Computed values

We ran r2SCAN+rVV10//rev-vdW-DF2 on the surface reaction Rh(cyclo[CCHCHCHCH])_ads → Rh_ads + cyclo[CCHCHCHCH]_ads on Rh(211) (remark: this method puts whole depositions too far uphill; the slab's lower magnetic state isn't used) and found that its reaction energy (each species adsorbed separately) is -0.04 eV.